Calculations on the reaction Sn* + GeCl4(g) → [1 Ge in Sn's place]* + SnCl4(g) at a top Sn atom (originally bonded to 5 O) on clean rutile SnO2(110) surface (simulation cell with a 1.29 nm² cross-section parallel to the surface) with RPBE//r²SCAN+rVV10 (remark: not checked against measurements; sensitive to the slab's thickness) yield a reaction energy of the conversion of -0.16 eV.
With rev-vdW-DF2//r²SCAN+rVV10, we obtain for the reaction Y* + TiF4(g) → [1 Ti in Y's place, with 1 F adsorbed]* + YF3(g) at a top Y atom (originally bonded to 5 O) on bare bixbyite Y2O3(111) surface (simulation cell with a 1.94 nm² cross-section parallel to the surface) (remark: not checked against measurements) a reaction energy of the conversion of -0.44 eV.